DFT results

amorphous In-Zn oxide (In:Zn = 1:3), In atom (neighbours O at 2.01, 2.02, 2.09 and 2.16 Å; nearest metal Zn at 2.98 Å; 2.45 Å from the defect) at an O vacancy (charge +2; the missing O was bonded to 2 In and 2 Zn; nearest metals In at 2.4 Å, In at 2.5 Å, Zn at 2.5 Å, Zn at 2.9 Å and Zn at 2.9 Å) / r²SCAN (remark: not checked against measurements; a learned potential made the glass; without the cell's charged background, about 0.2 eV higher per unit of positive charge; with the core hole its sign may differ) / ΔEB(In 1s, initial state) with respect to the pristine-film In average: 0.10 eV / In 1s BE shift (initial state only, same atom, defective minus pristine): 0.44 eV
amorphous InZnO_x (In/Zn = 1/1), In atom (bonded to 5 O; 2.56 Å from the defect) at an O vacancy holding one H (charge -1; as H on metal; the missing O was bonded to 1 In and 3 Zn; nearest metals Zn at 2.2 Å, Zn at 2.2 Å, Zn at 2.2 Å, In at 2.3 Å and Zn at 2.7 Å) / r²SCAN (remark: not checked against measurements; a learned potential made the glass; it may ionize in a larger cell; metals trap two of the electrons, and in HSE06 such forms are almost never as stable as charge +1; without the cell's charged background, about 0.2 eV higher per unit of positive charge; with the core hole its sign may differ) / ΔEB(In 1s, initial state) with respect to the pristine-film In average: 0.00 eV / In 1s BE shift (initial state only, same atom, defective minus pristine): 0.12 eV
a-In–Ga–Zn–O with cation ratio In:Ga:Zn = 2:1:3, In atom (bonded to 5 O; to 6 O without the defect; 3.80 Å from the defect) at interstitial H (charge -1; as a hydroxyl; nearest metals In at 2.3 Å, In at 2.5 Å, Zn at 2.5 Å, Zn at 2.6 Å and Zn at 2.7 Å) / r²SCAN (remark: not checked against measurements; a learned potential made the glass; metals trap two of the electrons, and in HSE06 such forms are almost never as stable as charge +1; without the cell's charged background, about 0.2 eV higher per unit of positive charge; with the core hole its sign may differ) / ΔEB(In 1s, initial state) with respect to the pristine-film In average: 0.10 eV / In 1s BE shift (initial state only, same atom, defective minus pristine): -0.03 eV
amorphous InZnO_x (In/Zn = 1/2), In atom (with a share of the trapped electrons; neighbours O at 2.14, 2.16, 2.27 and 2.35 Å; nearest metal Zn at 2.67 Å; 1.74 Å from the defect) at an O vacancy (charge 0; the missing O was bonded to 2 In and 1 Zn; nearest metals Zn at 1.6 Å, In at 1.7 Å, In at 1.8 Å, In at 3.3 Å and Zn at 3.6 Å) / r²SCAN (remark: not checked against measurements; a learned potential made the glass; with the core hole its sign may differ) / ΔEB(In 1s, initial state) with respect to the pristine-film In average: 0.54 eV / In 1s BE shift (initial state only, same atom, defective minus pristine): 0.61 eV
a-In–Ga–Zn–O with cation ratio In:Ga:Zn = 10:1:1, In atom (bonded to 5 O; 3.85 Å from the defect) at an O vacancy holding one H (charge -1; as H on metal; the missing O was bonded to 4 In; nearest metals In at 2.0 Å, In at 2.5 Å, In at 2.5 Å, Ga at 2.7 Å and In at 3.2 Å) / r²SCAN (remark: not checked against measurements; a learned potential made the glass; it may ionize in a larger cell; metals trap two of the electrons, and in HSE06 such forms are almost never as stable as charge +1; includes a lasting rearrangement of the glass; without the cell's charged background, about 0.2 eV higher per unit of positive charge; with the core hole its sign may differ) / ΔEB(In 1s, initial state) with respect to the pristine-film In average: 0.05 eV / In 1s BE shift (initial state only, same atom, defective minus pristine): -0.16 eV
a-In–Ga–Zn–O with cation ratio In:Ga:Zn = 4:1:1, In atom (bonded to 6 O; 3.89 Å from the defect) at an O vacancy with one H 3.2 Å away (charge -1; as H on metal; the missing O was bonded to 2 In, 1 Ga and 1 Zn; the metals nearest to the vacant site are Ga at 1.5 Å, In at 1.9 Å, In at 2.1 Å, Ga at 3.7 Å and In at 3.8 Å) / r²SCAN (remark: not checked against measurements; a learned potential made the glass; it may ionize in a larger cell; metals trap two of the electrons, and in HSE06 such forms are almost never as stable as charge +1; includes a lasting rearrangement of the glass; without the cell's charged background, about 0.2 eV higher per unit of positive charge; with the core hole its sign may differ) / ΔEB(In 1s, initial state) with respect to the pristine-film In average: 0.33 eV / In 1s BE shift (initial state only, same atom, defective minus pristine): 0.03 eV
amorphous InGaO_x (In/Ga = 3/1), In atom (bonded to 6 O; 3.24 Å from the defect) at interstitial H (charge -1; as H on metal; nearest metals In at 1.9 Å, In at 2.0 Å, Ga at 2.7 Å, In at 3.2 Å and In at 3.2 Å) / r²SCAN (remark: not checked against measurements; a learned potential made the glass; usually not the lowest form at this charge; includes a lasting rearrangement of the glass; without the cell's charged background, about 0.2 eV higher per unit of positive charge; with the core hole its sign may differ) / ΔEB(In 1s, initial state) with respect to the pristine-film In average: -0.19 eV / In 1s BE shift (initial state only, same atom, defective minus pristine): 0.19 eV
low-density a-InGaZnO₄ model with ρ = 5.24 g·cm⁻³, In atom (bonded to 5 O; 3.77 Å from the defect) at an O vacancy holding two H (charge 0; as two H on metals; the missing O was bonded to 1 In, 1 Ga and 1 Zn; nearest metals Ga at 1.7 Å, Zn at 2.0 Å, In at 2.6 Å, Zn at 3.0 Å and In at 3.6 Å) / r²SCAN (remark: not checked against measurements; a learned potential made the glass; includes a lasting rearrangement of the glass; with the core hole its sign may differ) / ΔEB(In 1s, initial state) with respect to the pristine-film In average: 0.80 eV / In 1s BE shift (initial state only, same atom, defective minus pristine): 0.77 eV